Calculated properties

- Cd6Se5Te (P31m): PET-OMAD-S (machine-learned potential) lowest zone-center optical phonon frequency (negative if imaginary) 30.32 cm-1
- (010) ordered Cd0.5Zn0.5O surface (Pna21), 6.9 Å thick film: DFT-LDA (remark: doubtful: it includes the strain energy of another functional's geometry) surface energy 1.07 J/m²
- Cu3RhZr4 (R-3m), Au-on-Rh substitution, substituted fraction x = 1/4: HSEsol DOS within ~0.4 eV of E_F 0.682 states/eV per atom
- InMgCa (P31m), neutral Mg antisite on the Ca site, 27-atom cell, μ_i = μ_i(pure element): BLYP (remark: doubtful: it includes the strain energy of another functional's geometry) ΔE_f 0.80 eV
- IrRh3 (I4/mmm): MS-B86bl DOS within ~0.2 eV of E_F 1.093 states/eV per atom, ⟨v_F⟩ 5.006 10⁵ m/s
- PtLaGe2 (P21/m), neutral La vacancy defect, 32-atom cell, μ_i = μ_i(pure element): HSE06 hybrid DFT (remark: doubtful: it includes the strain energy of another functional's geometry) ΔE_f 4.92 eV
- Sn2Ge2S3Se5, In substituting for Ge (next to 2 S and 4 Se) in a sheet, 1 in 4: r2SCAN+rVV10 (remark: doubtful) work function 6.45 eV
- ZnCd5Se5Te (Pmm2), neutral Cd vacancy defect (site 3 of 5), 24-atom cell, μ_i = μ_i(pure element): r2SCAN meta-GGA ΔE_f 2.74 eV